Compound & Symmetry & System & Method & Remark & Result \\
\hline
TaSi$_2$ & #180 & C40, [$\bar{1}$2$\bar{1}$0](0001) shear, all other σ$_{ij}$ = 0 & r2SCAN meta-GGA & - & true shear stress (at 1.4% shear strain) 2.11 GPa; true shear stress (at 3.5% shear strain) 5.24 GPa; true shear stress (at 7% shear strain) 10.3 GPa; true shear stress (at 10.5% shear strain) 14.9 GPa; true shear stress (at 14% shear strain) 18.8 GPa; true shear stress (at 17.5% shear strain) 21.4 GPa \\
amorphous SiO2 on amorphous InGaZnO4 & - & O atom (bonded to 1 H at 0.97 Å, 1 Si at 1.67 Å and 1 Zn at 2.05 Å; bonded to the added H; at the interface) at interstitial H (charge +1; 0.6 Å into the amorphous SiO2 from the interface) in a stack & HSE06 ΔSCF & atoms' shifts narrowly missed their lab check; one small model of the interface & core-level O 1s binding-energy shift (relative to the same atom without the defect) 3.68 eV \\
Si$_3$Ge (space group P-4m2) in which C replaces 1.04% of the Si atoms (3.8×10²⁰ cm⁻³) & - & ordered alloy, supercell with periodic neutral dopants, site neighbouring 4 Si, lattice constants from r2SCAN for the undoped host, -42m site, no spin-orbit & TASK on r2SCAN geometries & not checked against measurements; another form is close in energy, and other methods may prefer it & number of free carriers per dopant in the host's bands 0.00 \\
SiO$_2$ layer on Si$_{0.5}$Ge$_{0.5}$(001) strained to match silicon in-plane & - & Si dangling bond (backed by two Si and one Ge, a centre of the Pb family) near the interface, 0.9 Å into the Si0.5Ge0.5 from interface 1, total charge 0, reaction: Si• + HCl → Si-Cl + H & LC-ωPBE & one path at one site in one model; a route with other bond changes is lower; the released atom ends up bonded, not free; not checked against measurements & forward barrier 0.82 eV \\
COOH adsorbed on Ru(0001) precovered with 1.3 dmpd per nm² & - & 1.59 nm² cell, dmpd: 2,4-dimethylpentadienyl & RPBE//rev-vdW-DF2 & the same calculation in rev-vdW-DF2 missed its lab check on clean surfaces; the clean surface's cell may differ in width & change in adsorption energy from the clean surface (positive if weaker) -0.01 eV \\
a-InGaZnO$_4$ & - & reaction Ga-O + CH3OH → Ga-OCH3 + H-O of one molecule with one Ga-O bond, lowest obtained in a survey of bonds of the same type & PBE0-D3(BJ) on r2SCAN+rVV10 geometries & the same calculation in r2SCAN+rVV10 missed its lab check on reaction energies; a learned potential made the glass; the search is unsure in glasses with a metal & reaction energy (from the free gas and the empty glass, negative if favourable) 0.10 eV \\
cleavage of CH$_3$CCHC(CH$_3$)O* into CH$_3$CCHCCH$_3$* and O* on the Al/Cu-terminated (101) surface of θ-phase CuAl$_2$ & - & - & RPBE//rev-vdW-DF2 & the surface itself rearranges & activation barrier from the adsorbed reactant 0.27 eV \\
the gas-phase dissociative electron attachment e⁻ + S(NHMe)(NEtMe) → S(NEtMe) + NHMe⁻ & - & - & r2SCAN-D4//ωB97X-D3(BJ) & not checked against measurements & thermochemical threshold energy at 0 K 1.73 eV \\
gas-phase dissociation SiMe2Ph → SiMePh + CH3 & - & - & CCSD(T)//ωB97X-D3(BJ) & not checked against measurements & bond dissociation energy at 0 K 2.60 eV \\
zircon-type ZrSiO$_4$ & - & defect pair of a Zr vacancy and the H interstitial, charge -1, atom: Zr with 7 O at 1.98 to 2.24 Å, 3.6 Å from the defect & r2SCAN meta-GGA & - & Bader charge of Zr (ground state) 2.73 e; change in the Bader charge of Zr (from the perfect crystal) -0.02 e \\
near-interface Si dangling bond with two O and one Si back-bonds at SiO$_2$ on Si(111) & - & 1.4 Å into the amorphous SiO2 from interface 1, total charge 0, reaction: Si-H + HF → Si-F + H2 & r2SCAN + harmonic transition-state theory & one path at one site in one model; the products have a lower arrangement; only H's modes are counted; no tunnelling; not checked against measurements & kinetic isotope effect on the reverse rate, hydrogen over deuterium (at 125 °C) 1.8; kinetic isotope effect on the reverse rate, hydrogen over deuterium (at 400 °C) 1.8 \\
AlN(0001) with 3/4 ML of F (1 ML = one per top-layer Al atom) & - & S atom (bonded to H and C, and to Al of the surface; donating an H bond to F) of intact adsorbed EtSH, 1.00 nm⁻² coverage & PBEsol ΔSCF on r2SCAN+rVV10 geometries & not checked against measurements; the slab has an unscreened polarization field; a bond of the surface opens & core-level S 2p3/2 binding-energy shift (relative to S bonded to H and C in gaseous EtSH) 0.67 eV \\
bare Rh(111) & - & loss peak (mostly the C-H stretch of CH2 bonded to C and two Rh) in the infrared difference spectrum (after less before, reacting groups only, field normal to the surface, 20 cm-1 line width) of the step Et* + H* → C2H6 (earlier: C2H6 dissociates at a bond to H), 1.0 nm² cell & r2SCAN+rVV10 & not checked against measurements; the product may have lower forms & infrared intensity lost (per cell, as that of one line of the same height) 6.3 km/mol \\
polar orthorhombic (Pca21) HfO2 with Y on 6.25% of the cation sites and compensating vacancies on 1.56% of the O sites & - & (111) film at -1% biaxial strain, one quasi-random Hf30Y2O63 cell, uniform polarization reversal with the polar and spacer layers swapping roles & HSE06 on r2SCAN+rVV10 geometries & not checked against measurements & switching barrier 60.0 meV per formula unit \\
the reaction Al(C2H5)3* → Al(C2H5)2* + C2H5* on Al/Rh-terminated RhAl(110) precovered with 4.0 C2H5 per nm² & - & 1.01 nm² cell & harmonic transition-state theory on RPBE//rev-vdW-DF2 & the barrier may be too high, as the path starts above the reactants' lowest state; the layer rearranges into a higher form than its reference, and a lower one may exist; the saddle is mainly another motion than the bond's breaking; may be too fast, as any rise to the separated fragments isn't counted & log10 of the reaction probability per collision from the gas (300 °C, if the layer doesn't block it) -29.0 \\
rutile SnO$_2$ & #136 & defect pair of a Ga-for-Sn substitution and the H interstitial, charge 0, Cs symmetry, atom: the defect's H, with 1 O as neighbours & r2SCAN meta-GGA & - & distance H···O (to the nearest acceptor that the O-H faces) 2.14 Å; distance O···O (to the nearest acceptor that the O-H faces) 3.12 Å; angle O-H···O (to the nearest acceptor that the O-H faces) 179 degrees \\
diffusion of the interstitial O along the coincidence interface of Al3Sc(111) with N-terminated TiN(111) & - & surface cell ratio 1:4, misorientation 0°, ε1 = -3.4% and ε2 = -3.4% in TiN & GGA-PBEsol & the same calculation in r2SCAN missed its lab check; an idealized interface & segregation energy from the same defect in bulk Al3Sc (negative if bound) -0.93 eV \\
gaseous Mg(tBu)2 & - & name: bis(tert-butyl)magnesium & G0W0@ωB97X-D3(BJ)//ωB97X-D3(BJ) & not checked against measurements & binding energy of occupied level 2 (counted from the highest, with levels of like energy grouped) 8.8 eV; binding energy of occupied level 3 (counted from the highest, with levels of like energy grouped) 11.4 eV; binding energy of occupied level 4 (counted from the highest, with levels of like energy grouped) 12.9 eV; binding energy of occupied level 5 (counted from the highest, with levels of like energy grouped) 13.3 eV; binding energy of occupied level 6 (counted from the highest, with levels of like energy grouped) 14.7 eV; binding energy of occupied level 7 (counted from the highest, with levels of like energy grouped) 15.1 eV \\
monoclinic ZrO$_2$ & - & Cd-for-Zr substitution, net spin moment: 1 μB for charge +1, 0 μB for charge 0 & HISS & the same atoms are lower as another defect; such values missed their lab check & vertical emission energy if radiative (electron capture at charge +1) 3.49 eV \\
polar orthorhombic (Pca21) Hf$_{0.5}$Zr$_{0.5}$O$_2$ with Sr on 3.12% of the cation sites and compensating vacancies on 1.56% of the O sites & - & ε$_{xx}$ = ε$_{yy}$ = -2% referred to the polar phase's (001) plane, this phase's own lowest-energy orientation, one SQS realization, Zr$_{16}$Hf$_{15}$SrO$_{63}$ & DFT-LDA & not checked against measurements & shortest edge of the pseudocubic cell 4.903 Å; middle edge of the pseudocubic cell 5.103 Å; longest edge of the pseudocubic cell 5.229 Å \\
a-Ti$_{54}$Al$_{36}$O$_{10}$ & - & from a melt-quench simulation & GGA-PBEsol & a learned potential made the glass & density 4.00 g/cm³ \\
ScAl & #221 & vacancy-mediated Os diffusion, substitutional on the Al site, paired with V_Al & RPBE on r2SCAN geometries & not checked against measurements; activation energies built on it missed their lab check & migration barrier (in all three dimensions) 2.65 eV; top of the highest hop in which the guest moves (above the lowest guest-vacancy pair) 2.65 eV \\
polar orthorhombic (Pca21) ZrO2 with uncompensated vacancies on 3.12% of the O sites & - & (001) film at +2% biaxial strain, Zr32O62 cell & r2SCAN+rVV10 & not checked against measurements & calculated band gap (counting any defect levels) 1.54 eV \\
α-cristobalite SiO2(101) with 4.9 single silanols per nm² & - & band of the rock of CH3 bonded to C (mixed with the Hf-N stretch of N bonded to two C and Hf; symmetric N-C stretch of CH2 bonded to C and N; the 5th highest in wavenumber of 7 such; one mode per cell) at the reacting site after the step O-H* + Hf(NEt2)4 → O-Hf(NEt2)3* + HNEt2, 1.6 nm² cell & GGA-PBEsol & not checked against measurements; the product may have lower forms & infrared intensity (per cell, field normal to the surface) 5.9 km/mol \\
TiSi2 & Cmcm & free-standing 0.8 nm thick (110) film, 14 atomic layers, both faces Si-terminated and cut 0.40 Å above the next Si layer, 300 K, current along [001], by projection on atomic spheres & r2SCAN meta-GGA & - & share of the ballistic conductance (layer 1 from the top, Si) 5.3 %; share of the ballistic conductance (layer 2 from the top, Si) 3.7 %; share of the ballistic conductance (layer 3 from the top, Si) 4.7 %; share of the ballistic conductance (layer 4 from the top, Ti) 20.1 %; share of the ballistic conductance (layer 5 from the top, Ti) 13.8 %; share of the ballistic conductance (layer 6 from the top, Si) 1.5 % \\
Si & - & defect pair of a Sb substitutional and a Si interstitial, net spin moment: 1 μB for charge 0, 0 μB for charge -1 & HSE06 hybrid DFT & it has rearranged away from the named sites; such values missed their lab check & relaxation energy (charge 0, from the geometry of charge -1) 0.04 eV; Huang Rhys factor (charge 0, from the geometry of charge -1) 2.1; effective phonon energy (charge 0, along the 0/-1 configuration coordinate) 19 meV; relaxation energy (charge -1, from the geometry of charge 0) 0.04 eV; Huang Rhys factor (charge -1, from the geometry of charge 0) 2.1; effective phonon energy (charge -1, along the 0/-1 configuration coordinate) 19 meV \\
amorphous Ga-Zn oxide (Ga:Zn = 1:1) & - & H atom (neighbours Zn at 1.69 Å (which has 3 O), Ga at 1.70 Å (3 O); nearest O at 2.59 and 2.82 Å) at an O vacancy holding one H (charge 0; as H on metal; the missing O was bonded to 2 Ga and 2 Zn; nearest metals Zn at 1.8 Å, Ga at 2.1 Å, Zn at 2.6 Å, Ga at 2.8 Å and Zn at 3.1 Å) & r2SCAN meta-GGA & not checked against measurements; a learned potential made the glass; it may ionize in a larger cell; this form is never the stable one in HSE06 & isotropic ¹H hyperfine coupling 10.6 MHz; principal ¹H hyperfine value (smallest in size) 10.0 MHz; principal ¹H hyperfine value (middle in size) 10.1 MHz; principal ¹H hyperfine value (largest in size) 11.6 MHz \\
NbN & #187 & vacancy-mediated Os diffusion, substitutional on the Nb site, paired with V_Nb & optB86b-vdW on r2SCAN geometries & not checked against measurements & solute-vacancy binding energy (positive if they attract) 1.34 eV \\
amorphous In-Ga-Zn oxide (In:Ga:Zn = 1:2:1) & - & In atom (bonded to 5 O and 1 H; to 6 O without the defect; 1.97 Å from the defect) at an O vacancy holding one H (charge +1; as H on metal; the missing O was bonded to 2 In, 1 Ga and 1 Zn; nearest metals Zn at 2.0 Å, In at 2.2 Å, In at 2.3 Å, Ga at 2.5 Å and In at 3.3 Å) & LAK on r2SCAN geometries & such values missed their lab check, which had only other elements; a learned potential made the glass & quadrupole coupling C_Q of ¹¹⁵In 160 MHz \\
the reaction HfH(cyclo[CCHCHCHCH])Cp(NH)* → HfH(cyclo[CCHCHCHCH])(NH)* + (Cp)* on Hf/N-terminated HfN(100) & - & - & rev-vdW-DF2 & this method puts whole depositions too far uphill & reaction energy (each species adsorbed separately) 0.08 eV \\
a-InGaO (In:Ga = 1:5) & - & O atom (bonded to 3 Ga at 1.84 to 2.14 Å), quenched sample no. 3, free of defects & r2SCAN meta-GGA & such values missed their lab check; a learned potential made the glass; the sign means little, as η is near 1 & quadrupole coupling C_Q of ¹⁷O 3.56 MHz; field-gradient asymmetry η 0.99 \\
reaction NiCp2(g) + 10 O2(g) → Ni(s) + 10 CO2(g) + 5 H2(g) & - & - & optB88-vdW//rev-vdW-DF2 & this method missed its lab check, putting depositions too far uphill & electronic reaction energy -41.85 eV; reaction free energy with each gas at 1 bar (200 °C) -44.28 eV; reaction free energy with each gas at 1 bar (300 °C) -44.67 eV; reaction free energy with each gas at 1 bar (400 °C) -45.09 eV \\